fluorinated bixbyite Y2O3(111), with 3.1 F per nm², reaction Y(NMe2)* + F* + HNMe2(g) → Y(NMe2)2* + HF(g) at a top Y atom (originally bonded to 3 O and 3 F), 1.94 nm² cell; RPBE//r²SCAN+rVV10 (remark: not checked against measurements; a state may be metastable); reaction energy of the ligand's uptake 2.78 eV
HfO2 (Pca21), Ti on Hf's site next to interstitial O, charge -1, spin 1/2, about C1 symmetry, nucleus: Hf with 8 O at 2.08 to 2.46 Å, 2.09 Å from the atom with the most spin; PBEsol on HSE06 geometries (remark: this charge is never the stable one; the electron may be partly the host's own); net spin on the atom (in its Voronoi cell) -0.008 electrons
adsorbate-free Cu (111) facet, C atom (bonded to 3 H and C; one of 4 alike) of intact adsorbed Hf(NEtMe)4, adsorbed at a surface density of 0.67 × 10¹⁴ per cm²; PBEsol ΔSCF on r²SCAN+rVV10 geometries (remark: not checked against measurements; the hole is probably overscreened in this small cell; a charge-transfer final state, so the main line may lie higher); core-level C 1s binding-energy shift (relative to C bonded to 3 H and C in gaseous Hf(NEtMe)4, after adding the adsorbate-free surface's work function) 0.43 eV
Ag at the coincidence heterointerface of Rh(111) on Si-terminated 3C-SiC(111), one solute atom per 0.75 nm², with SiC strained 0.7% and 0.7% to fit a 4:3 surface-cell match at 30° rotation; DFT (r2SCAN) (remark: not checked against measurements; an idealized interface, with no sites tried inside the SiC; the conductor would break within itself first; includes a transfer of charge that parted faces wouldn't have); free-surface segregation energy from a substitutional site in bulk Rh (negative if bound) (solute on the SiC fracture surface) -0.94 eV
an extra Ge atom in amorphous SiO2 with one OH group to six Si, charge +2, Fermi level at mid-gap, mean over cells' lowest sites; PBEsol on r²SCAN geometries (remark: not checked against measurements; the glass is a bond-switching model); solution energy (against bulk Ge) 2.75 eV; solution energy (against a free Ge atom) -1.40 eV
bare amorphous Al2O3, etch step PF3(g) → F (on 1 Al) + PF2 (on 1 O) (PF3 breaking its P-F bond), 1.11 nm² cell; r²SCAN+rVV10 (remark: one patch of a glass that a learned potential made; so low a frequency is only rough); lower bound on the transition state's imaginary frequency 171 cm-1
gas-phase reaction Cu(hfac)(CNMe) → Cu(hfac) + CNMe, CNMe: methyl isocyanide, hfac: hexafluoroacetylacetonato; a collision-limit estimate on PBE0-D3(BJ) (remark: not checked against measurements); log10 of an upper bound on the high-pressure rate constant in s⁻¹ (200 °C) -4.1; log10 of an upper bound on the high-pressure rate constant in s⁻¹ (300 °C) -0.3; log10 of an upper bound on the high-pressure rate constant in s⁻¹ (400 °C) 2.3
acetic acid adsorbed on bare zinc-blende ZnS(110), coverage 0.82 × 10¹⁴ cm⁻², molecular state; RPBE-D3//r²SCAN+rVV10 (remark: the same calculation in r2SCAN+rVV10 missed its lab check); adsorption energy (negative if bound) -0.75 eV
cubic ZrC (Fm-3m), zinc diffusion by exchange with a vacancy, substitutional on the C site, paired with V_C; PBEsol on r²SCAN geometries (remark: not checked against measurements); solute-vacancy binding energy (positive if they attract) 0.09 eV
Ga-Zn-O in the amorphous phase (Ga:Zn at. ratio 2:1), O atom (bonded to 2 Ga and 1 Zn; 3.72 Å from the defect) at interstitial H (charge +1; as a hydroxyl; nearest metals Ga at 2.4 Å, Ga at 2.5 Å, Zn at 2.5 Å, Ga at 2.6 Å and Ga at 3.4 Å); DFT (r2SCAN) (remark: not checked against measurements; a learned potential made the glass; includes a lasting rearrangement of the glass; without the cell's charged background, about 0.2 eV higher per unit of positive charge; with the core hole its sign may differ); initial-state O 1s binding-energy shift (relative to its element's mean in the defect-free film) 0.65 eV; initial-state O 1s binding-energy shift (relative to the same atom without the defect) 0.89 eV
4H-SiC (P63mc), interstitial Ru, 4H polytype, charge +1, spin 1/2, about Cs symmetry, nucleus: Ru with 6 Si at 2.14 to 2.63 Å and 6 C at 2.19 to 2.35 Å, part of the defect and with the most spin; DD-PBE0 on HSE06 geometries (remark: transition-metal guests' couplings missed their lab check; the orbital term is left out, and may be large); isotropic ¹⁰¹Ru hyperfine coupling a 46.0 MHz; axial ¹⁰¹Ru hyperfine coupling b (A∥ = a + 2b) -24.4 MHz
Ga2O3 in the amorphous phase, O atom (bonded to 3 Ga; 3.78 Å from the defect) at interstitial H (charge +1; as a hydroxyl; nearest metals Ga at 2.5 Å, Ga at 2.5 Å, Ga at 2.8 Å, Ga at 2.9 Å and Ga at 3.2 Å); HSE06 on r²SCAN geometries (remark: such values missed their lab check; a learned potential made the glass; includes a lasting rearrangement of the glass); quadrupole coupling C_Q of ¹⁷O 6.26 MHz
the product complex of the gas-phase protolysis Pt(MeCp)(CH3)3 + PH3 → Pt(CH3)3(PH2) + MeCpH, singlet; MeCpH: 1-methylcyclopentadiene; ωB97X-D3(BJ); Pt-C distance (bond that the reaction breaks) 2.25 Å; Pt-C Mayer bond order (bond that the reaction breaks) 0.90; H-P distance (bond that the reaction breaks) 2.50 Å; H-P Mayer bond order (bond that the reaction breaks) 0.03; Pt-P distance (bond that the reaction forms) 2.39 Å; Pt-P Mayer bond order (bond that the reaction forms) 0.82
W diffusion along the Σ5 (310)[001] symmetric tilt grain boundary in bcc Mo; RPBE (remark: the same calculation in r2SCAN missed its lab check); activation energy including any defect formation (along [001]) 2.81 eV; activation energy including any defect formation (along [1-30]) 3.24 eV; activation energy in the easiest direction minus the bulk's -1.40 eV; activation energy in the easiest direction minus the bulk's, plus the segregation energy -1.40 eV
Al3Sc (Pm-3m), randomly placed interstitial H atoms, 12.0 per 100 lattice sites, begun on the site that a DFT search chose; r²SCAN on PBEsol geometries (remark: the interstitials may not be on their most stable site); change in energy per interstitial (if begun instead on the site that a learned potential chose) -0.03 eV
atomic fluorine incorporated interstitially just below the (10-11)-oriented Ru surface, F coverage of 1.5 atoms/nm², most favorable site at most 2.15 Å beneath the surface; RPBE on rescaled rev-vdW-DF2 geometries (remark: the same calculation in rev-vdW-DF2 missed its lab check on pure metals); absorption energy (F taken from gaseous HF minus ½ H2, negative if exothermic) 6.36 eV; energy relative to F on the surface 6.65 eV
dehydrated a-SiO2 with 1.4 free OH groups per nm² and strained, exposed Si atoms, band of the rock of CH3 bonded to Si (the 3rd highest in wavenumber of 3 such; one mode per cell) at the reacting site after the step O-H* + SiMe3(NMe2) → O-SiMe3* + HNMe2, simulation cell of 1.5 nm²; rev-vdW-DF2 (remark: not checked against measurements; one small patch, and a learned potential made the glass; the product may have lower forms); infrared intensity (per cell, field normal to the surface) 0.5 km/mol
CH3 adsorbed on the (111) surface of Rh precovered with 2.5 Me-amd per nm², 1.57 nm² cell, Me-amd: N,N'-dimethylacetamidinate; rev-vdW-DF2 (remark: this method missed its lab check on clean surfaces); adsorption energy (negative if bound) -2.07 eV
Si-O scission of Si(C(CH3)3)(OH)2-OSiH3 by HF + H3O⁺, aqueous phase, low-k or silane-monolayer cluster model, associative route in 1 M pre-associated etchant with 3 extra explicit solvent waters; ωB97M-V/SMD//B3LYP-D4 (remark: this method missed its lab check); Gibbs energy of the product complex relative to the separated reactants (25 °C) 8.2 kJ/mol
cristobalite-like GeSe2 (I-42d), substitutional potassium impurity at the germanium site; r²SCAN+rVV10 (remark: this charge state isn't settled); distance from the K atom to its nearest neighbour, Se (charge 0) 2.93 Å; displacement of the K atom from the lattice site (charge 0) 2.77 Å; distance from the K atom to its nearest neighbour, Se (charge -1) 2.89 Å; displacement of the K atom from the lattice site (charge -1) 2.91 Å; distance from the K atom to its nearest neighbour, Se (charge -3) 2.97 Å; displacement of the K atom from the lattice site (charge -3) 0.12 Å
amorphous In-Ga-Zn oxide (In:Ga:Zn = 3:2:1), O atom (bonded to 3 In and 1 Ga; to 2 In and 1 Ga without the defect; 3.96 Å from the defect) at interstitial H (charge -1; as a hydroxyl; nearest metals Ga at 2.3 Å, Ga at 2.5 Å, In at 2.6 Å, In at 3.1 Å and In at 3.2 Å); HSE06 on r²SCAN geometries (remark: such values missed their lab check; a learned potential made the glass; metals trap two of the electrons, and in HSE06 such forms are almost never as stable as charge +1; includes a lasting rearrangement of the glass); quadrupole coupling C_Q of ¹⁷O -2.10 MHz
the reaction Ni(iPr-amd)2* → Ni(iPr-amd)* + iPr-amd* on Al/Ni-terminated NiAl(110) precovered with 4.9 C2H5 per nm², 1.64 nm² cell, iPr-amd: N,N'-diisopropylacetamidinate; optB88-vdW//rev-vdW-DF2 (remark: the same calculation in rev-vdW-DF2 missed its lab check on clean surfaces' barriers; the barrier may be too high, as the path starts above the reactants' lowest state; the clean surface was searched harder than the layer; it binds differently on the clean surface); energy of the transition state less that on the clean surface, both relative to the gas 3.93 eV
Pca2₁ ZrO2 with Al on 3.12% and V on 3.12% of the cation sites, unstressed, a single quasi-random Zr30AlVO64 supercell, uniform P reversal in which polar and spacer layers trade places; DFT (r2SCAN) (remark: the same calculation in r2SCAN+rVV10 missed its lab check; real films switch at far lower fields); intrinsic coercive field from the path's steepest slope (forward) 6.0 MV/cm; intrinsic coercive field from the path's steepest slope (backward) 6.1 MV/cm
aqueous species Fe(NH2OH)2(H2O)4²⁺, octahedral, quintet, ligand bound by 1 O on N and 1 amine N, protonated at O on N and amine N; ligand, in any protonation state: hydroxylamine; B3LYP-D4/C-PCM with no outer waters; highest harmonic wavenumber 3833 cm-1